amorphous InGaZnO4 (cooled at 3 K/ps), In atom (bonded to 6 O; 3.94 Å from the defect) at an O vacancy (charge 0; the missing O was bonded to 2 In and 1 Ga; nearest metals Ga at 1.6 Å, In at 1.8 Å, In at 2.4 Å, Ga at 3.3 Å and Zn at 3.4 Å) by r2SCAN (remark: not checked against measurements; a learned potential made the glass; with the core hole its sign may differ) -> initial-state In 1s binding-energy shift (relative to its element's mean in the defect-free film) 0.19 eV, initial-state In 1s binding-energy shift (relative to the same atom without the defect) -0.06 eV